DFT results

Within r2SCAN, an In atom (bonded to 4 O; 3.25 Å from the defect) at an O vacancy holding one H (charge -1; as H on metal; the missing O was bonded to 1 In, 1 Ga and 2 Zn; nearest metals Ga at 1.9 Å, Zn at 2.1 Å, In at 2.4 Å, Zn at 2.6 Å and In at 3.3 Å) in amorphous In-Ga-Zn oxide (In:Ga:Zn = 1:1:4) (remark: such values missed their lab check, which had only other elements; a learned potential made the glass; it may ionize in a larger cell; metals trap two of the electrons, and in HSE06 such forms are almost never as stable as charge +1; the sign means little, as η is near 1) is found to have a ¹¹⁵In quadrupole coupling C_Q (eQV_zz/h) of 111 MHz and an EFG tensor asymmetry of 0.92.
Within r2SCAN, an In atom (bonded to 5 O; to 4 O without the defect; 3.59 Å from the defect) at an O vacancy holding two H (charge +2; as one H on metal and a hydroxyl; the missing O was bonded to 1 In and 2 Ga; nearest metals Ga at 1.8 Å, Ga at 2.0 Å, In at 2.6 Å, In at 3.3 Å and In at 3.3 Å) in amorphous InGaO_x (In/Ga = 2/1) (remark: such values missed their lab check, which had only other elements; a learned potential made the glass; includes a lasting rearrangement of the glass; the sign means little, as η is near 1) is found to have a ¹¹⁵In quadrupole coupling C_Q (eQV_zz/h) of -248 MHz and an EFG tensor asymmetry of 0.93.
Within r²SCAN with semicore states, an In atom (bonded to 6 O at 2.08 to 2.30 Å) in a-In–Ga–Zn–O with cation ratio In:Ga:Zn = 2:3:1 (defect-free, quenched sample 5) (remark: such values missed their lab check, which had only other elements; a learned potential made the glass; the sign means little, as η is near 1) is found to have a ¹¹⁵In quadrupole coupling C_Q (eQV_zz/h) of -269 MHz.
An In atom (with a share of the trapped electrons; neighbours O at 2.06, 2.14, 2.21 and 2.24 Å; nearest metal Zn at 2.73 Å; 5.04 Å from the defect) at interstitial H (charge -1; as a hydroxyl; nearest metals Zn at 2.3 Å, Zn at 2.4 Å, Zn at 2.7 Å, In at 2.7 Å and In at 3.0 Å) in amorphous In-Zn oxide (In:Zn = 2:1) was studied in r2SCAN (remark: such values missed their lab check, which had only other elements; a learned potential made the glass; it may ionize in a larger cell; metals trap two of the electrons, and in HSE06 such forms are almost never as stable as charge +1), where its ¹¹⁵In quadrupole coupling C_Q (eQV_zz/h) equals 128 MHz and its EFG tensor asymmetry equals 0.66.
An In atom (neighbours O at 2.08, 2.15, 2.16, 2.22 and 2.44 Å; H at 1.82 Å; nearest metal Ga at 3.03 Å; 1.82 Å from the defect) at an O vacancy holding one H (charge -1; as H on metal; the missing O was bonded to 3 In and 1 Ga; nearest metals In at 1.6 Å, Ga at 1.7 Å, In at 2.4 Å, In at 2.4 Å and Ga at 3.6 Å) in amorphous InGaO_x (In/Ga = 1/1) was studied in HSE06 on r²SCAN geometries (remark: such values missed their lab check, which had only other elements; a learned potential made the glass; metals trap two of the electrons, and in HSE06 such forms are almost never as stable as charge +1), where its ¹¹⁵In quadrupole coupling C_Q (eQV_zz/h) equals -312 MHz and its EFG tensor asymmetry equals 0.58.
An In atom (bonded to 5 O; 2.84 Å from the defect) at interstitial H (charge -1; as H on metal; nearest metals In at 1.8 Å, In at 2.2 Å, In at 2.8 Å, In at 3.0 Å and In at 3.3 Å) in amorphous InZnO_x (In/Zn = 5/1) was studied in LAK on r²SCAN geometries (remark: such values missed their lab check, which had only other elements; a learned potential made the glass; the structure isn't a minimum in HSE06; usually not the lowest form at this charge), where its ¹¹⁵In quadrupole coupling C_Q (eQV_zz/h) equals 266 MHz.
Within LAK on r²SCAN geometries, an In atom (bonded to 6 O; 3.39 Å from the defect) at an O vacancy (charge 0; the missing O was bonded to 2 In and 2 Zn; nearest metals In at 1.8 Å, Zn at 1.8 Å, Zn at 2.5 Å, In at 2.7 Å and Zn at 3.1 Å) in amorphous InZnO_x (In/Zn = 1/2) (remark: such values missed their lab check, which had only other elements; a learned potential made the glass) is found to have a ¹¹⁵In quadrupole coupling C_Q (eQV_zz/h) of 125 MHz.
Within HSE06 on r²SCAN geometries, an In atom (bonded to 5 O; 3.11 Å from the defect) at an O vacancy holding one H (charge +1; as H on metal; the missing O was bonded to 2 Ga and 1 Zn; nearest metals Ga at 1.7 Å, Zn at 2.1 Å, Ga at 2.8 Å, Zn at 2.9 Å and In at 3.4 Å) in a-In–Ga–Zn–O with cation ratio In:Ga:Zn = 2:1:2 (remark: such values missed their lab check, which had only other elements; a learned potential made the glass; includes a lasting rearrangement of the glass) is found to have a ¹¹⁵In quadrupole coupling C_Q (eQV_zz/h) of -144 MHz.
An In atom (bonded to 5 O; 2.58 Å from the defect) at an O vacancy (charge +2; the missing O was bonded to 3 In; nearest metals In at 2.5 Å, In at 2.6 Å, In at 3.0 Å, Zn at 3.2 Å and Zn at 3.4 Å) in a-In–Ga–Zn–O with cation ratio In:Ga:Zn = 3:1:2 was studied in LAK on r²SCAN geometries (remark: such values missed their lab check, which had only other elements; a learned potential made the glass), where its ¹¹⁵In quadrupole coupling C_Q (eQV_zz/h) equals -189 MHz.
An In atom (bonded to 6 O; 2.64 Å from the defect) at interstitial H (charge +1; as a hydroxyl; nearest metals Ga at 2.5 Å, In at 2.6 Å, In at 2.7 Å, In at 2.8 Å and In at 2.8 Å) in amorphous In-Ga-Zn oxide (In:Ga:Zn = 3:2:1) was studied in r2SCAN (remark: such values missed their lab check, which had only other elements; a learned potential made the glass), where its ¹¹⁵In quadrupole coupling C_Q (eQV_zz/h) equals 236 MHz and its EFG tensor asymmetry equals 0.66.
An In atom (bonded to 6 O at 2.11 to 2.32 Å) in a-In–Ga–Zn–O with cation ratio In:Ga:Zn = 1:2:1 (defect-free, quenched sample 6) was studied in r²SCAN with semicore states (remark: such values missed their lab check, which had only other elements; a learned potential made the glass), where its ¹¹⁵In quadrupole coupling C_Q (eQV_zz/h) equals -221 MHz.
Within r2SCAN, an In atom (bonded to 6 O; to 5 O without the defect; 3.19 Å from the defect) at interstitial H (charge +1; as a hydroxyl; nearest metals Zn at 2.4 Å, Zn at 2.5 Å, Zn at 2.6 Å, Ga at 2.9 Å and Zn at 3.2 Å) in a-In–Ga–Zn–O with cation ratio In:Ga:Zn = 2:1:3 (remark: such values missed their lab check, which had only other elements; a learned potential made the glass; includes a lasting rearrangement of the glass) is found to have a ¹¹⁵In quadrupole coupling C_Q (eQV_zz/h) of 254 MHz and an EFG tensor asymmetry of 0.19.
An In atom (bonded to 6 O at 2.12 to 2.36 Å) (the lower in coupling of 2 such) in amorphous InGaO_x (In/Ga = 3/1) (defect-free, quenched sample 6) was studied in r²SCAN with semicore states (remark: such values missed their lab check, which had only other elements; a learned potential made the glass), where its ¹¹⁵In quadrupole coupling C_Q (eQV_zz/h) equals -162 MHz.
An In atom (bonded to 6 O; 3.52 Å from the defect) at interstitial H (charge -1; as H on metal; nearest metals Ga at 1.5 Å, Ga at 2.2 Å, Ga at 2.6 Å, Ga at 3.2 Å and Ga at 3.3 Å) in amorphous InGaO_x (In/Ga = 1/5) was studied in HSE06 on r²SCAN geometries (remark: such values missed their lab check, which had only other elements; a learned potential made the glass; usually not the lowest form at this charge), where its ¹¹⁵In quadrupole coupling C_Q (eQV_zz/h) equals 202 MHz.
Within r²SCAN with semicore states, an In atom (bonded to 5 O at 2.07 to 2.21 Å) in amorphous InGaO_x (In/Ga = 1/2) (defect-free, quenched sample 8) (remark: such values missed their lab check, which had only other elements; a learned potential made the glass; the sign means little, as η is near 1) is found to have a ¹¹⁵In quadrupole coupling C_Q (eQV_zz/h) of -201 MHz.
Within r2SCAN, an In atom (with a share of the trapped electrons; neighbours O at 2.09, 2.10 and 2.11 Å; nearest metal In at 2.74 Å; 2.12 Å from the defect) at an O vacancy (charge 0; the missing O was bonded to 3 In and 1 Zn; nearest metals In at 1.8 Å, In at 2.1 Å, Zn at 2.4 Å, In at 2.4 Å and Ga at 2.9 Å) in a-In–Ga–Zn–O with cation ratio In:Ga:Zn = 3:1:1 (remark: such values missed their lab check, which had only other elements; a learned potential made the glass) is found to have a ¹¹⁵In quadrupole coupling C_Q (eQV_zz/h) of 252 MHz and an EFG tensor asymmetry of 0.36.
An In atom (bonded to 6 O; 3.67 Å from the defect) at interstitial H (charge -1; as a hydroxyl; nearest metals In at 2.6 Å, In at 2.6 Å, In at 2.8 Å, In at 2.9 Å and Zn at 2.9 Å) in a-In–Ga–Zn–O with cation ratio In:Ga:Zn = 10:1:1 was studied in LAK on r²SCAN geometries (remark: such values missed their lab check, which had only other elements; a learned potential made the glass; metals trap two of the electrons, and in HSE06 such forms are almost never as stable as charge +1; includes a lasting rearrangement of the glass; the sign means little, as η is near 1), where its ¹¹⁵In quadrupole coupling C_Q (eQV_zz/h) equals -113 MHz.
An In atom (bonded to 6 O; 3.36 Å from the defect) at interstitial H (charge -1; as H on metal; nearest metals Zn at 1.6 Å, Zn at 1.7 Å, In at 3.1 Å, In at 3.4 Å and Zn at 3.4 Å) in amorphous In-Ga-Zn oxide (In:Ga:Zn = 5:1:6) was studied in LAK on r²SCAN geometries (remark: such values missed their lab check, which had only other elements; a learned potential made the glass; usually not the lowest form at this charge; includes a lasting rearrangement of the glass), where its ¹¹⁵In quadrupole coupling C_Q (eQV_zz/h) equals -186 MHz.
Within r2SCAN, an In atom (bonded to 6 O; 3.72 Å from the defect) at an O vacancy with one H 3.6 Å away (charge -1; as H on metal; the missing O was bonded to 2 In, 1 Ga and 1 Zn; the metals nearest to the vacant site are Zn at 1.8 Å, In at 1.8 Å, Zn at 2.5 Å, In at 2.7 Å and In at 3.5 Å) in a-In–Ga–Zn–O with cation ratio In:Ga:Zn = 4:1:1 (remark: such values missed their lab check, which had only other elements; a learned potential made the glass; it may ionize in a larger cell; metals trap two of the electrons, and in HSE06 such forms are almost never as stable as charge +1) is found to have a ¹¹⁵In quadrupole coupling C_Q (eQV_zz/h) of 159 MHz and an EFG tensor asymmetry of 0.77.
An In atom (bonded to 6 O; 3.61 Å from the defect) at an O vacancy with one H 3.1 Å away (charge -1; as H on metal; the missing O was bonded to 3 Ga; the metals nearest to the vacant site are Ga at 1.6 Å, Ga at 2.3 Å, Ga at 2.6 Å, Ga at 3.0 Å and Zn at 3.2 Å) in a-In–Ga–Zn–O with cation ratio In:Ga:Zn = 1:4:1 was studied in HSE06 on r²SCAN geometries (remark: such values missed their lab check, which had only other elements; a learned potential made the glass; it may ionize in a larger cell; metals trap two of the electrons, and in HSE06 such forms are almost never as stable as charge +1; includes a lasting rearrangement of the glass; the sign means little, as η is near 1), where its ¹¹⁵In quadrupole coupling C_Q (eQV_zz/h) equals -141 MHz.
An In atom (bonded to 6 O; 3.00 Å from the defect) at interstitial H (charge -1; as a hydroxyl; nearest metals In at 2.5 Å, In at 2.6 Å, In at 2.7 Å, In at 2.9 Å and In at 3.0 Å) in In<sub>2</sub>O<sub>3</sub> with an amorphous structure was studied in HSE06 on r²SCAN geometries (remark: such values missed their lab check, which had only other elements; a learned potential made the glass; it may ionize in a larger cell; metals trap two of the electrons, and in HSE06 such forms are almost never as stable as charge +1), where its ¹¹⁵In quadrupole coupling C_Q (eQV_zz/h) equals 203 MHz.
Within HSE06 on r²SCAN geometries, an In atom (bonded to 5 O; to 6 O without the defect; 2.93 Å from the defect) at interstitial H (charge -1; as H on metal; nearest metals In at 1.8 Å, In at 2.0 Å, Zn at 2.5 Å, Zn at 2.7 Å and In at 2.9 Å) in a-In–Ga–Zn–O with cation ratio In:Ga:Zn = 5:1:3 (remark: such values missed their lab check, which had only other elements; a learned potential made the glass; usually not the lowest form at this charge) is found to have a ¹¹⁵In quadrupole coupling C_Q (eQV_zz/h) of -280 MHz.
Within LAK on r²SCAN geometries, an In atom (neighbours O at 2.12, 2.14, 2.15, 2.26 and 2.29 Å; H at 1.87 Å; nearest metal Zn at 2.86 Å; 1.87 Å from the defect) at an O vacancy holding one H (charge -1; as H on metal; the missing O was bonded to 3 In and 1 Zn; nearest metals In at 1.8 Å, In at 2.1 Å, Zn at 2.2 Å, In at 2.3 Å and Ga at 3.2 Å) in amorphous In-Ga-Zn oxide (In:Ga:Zn = 2:1:1) (remark: such values missed their lab check, which had only other elements; a learned potential made the glass; it may ionize in a larger cell; metals trap two of the electrons, and in HSE06 such forms are almost never as stable as charge +1) is found to have a ¹¹⁵In quadrupole coupling C_Q (eQV_zz/h) of 210 MHz and an EFG tensor asymmetry of 0.23.
Within HSE06 on r²SCAN geometries, an In atom (bonded to 5 O; 2.80 Å from the defect) at an O vacancy (charge +2; the missing O was bonded to 3 In and 1 Ga; nearest metals In at 2.0 Å, In at 2.2 Å, Ga at 2.4 Å, In at 2.8 Å and Zn at 3.6 Å) in low-density amorphous structure of InGaZnO<sub>4</sub> at 4.75 grams per cubic centimetre (remark: such values missed their lab check, which had only other elements; a learned potential made the glass; includes a lasting rearrangement of the glass) is found to have a ¹¹⁵In quadrupole coupling C_Q (eQV_zz/h) of 167 MHz.
An In atom (with a share of the trapped electrons; neighbours O at 2.15, 2.20, 2.22 and 2.28 Å; nearest metal Zn at 2.74 Å; 2.74 Å from the defect) at an O vacancy holding one H (charge -1; as H on metal; the missing O was bonded to 1 In and 3 Zn; nearest metals Zn at 1.8 Å, Zn at 2.0 Å, Zn at 2.2 Å, In at 2.7 Å and Zn at 3.0 Å) in amorphous InZnO_x (In/Zn = 1/5) was studied in r2SCAN (remark: such values missed their lab check, which had only other elements; a learned potential made the glass; it may ionize in a larger cell; metals trap two of the electrons, and in HSE06 such forms are almost never as stable as charge +1; includes a lasting rearrangement of the glass), where its ¹¹⁵In quadrupole coupling C_Q (eQV_zz/h) equals 123 MHz and its EFG tensor asymmetry equals 0.64.